Simulation summary

RPBE//rev-vdW-DF2 gives Ni(CH2CHCH2)2/Si-terminated NiSi2(111) with an Cl precoverage of 7.8 nm⁻² (surface cell area 1.15 nm²) (remark: the same calculation in rev-vdW-DF2 missed its lab check on clean surfaces; it may split as it lands) a surface binding energy of the adsorbate, Eb (negative if bound) of 0.08 eV.
r2SCAN+rVV10//rev-vdW-DF2 gives Al(N(CH3)2)2(Me-amd) adsorbed on Al/Cu-terminated θ-CuAl2(101) (Me-amd: N,N'-dimethylacetamidinate) (remark: the same calculation in rev-vdW-DF2 missed its lab check) a surface binding energy of the adsorbate, Eb (negative if bound) of -2.54 eV and an energy of formation from Al(s), CH4(g), NH3(g) and H2(g) of 5.22 eV.